Computed values

| crystal | space group | theory | calculated band gap [eV] |
|---|---|---|---|
| PdBa2SbO6 | Fm-3m | r²SCAN | 0.0 |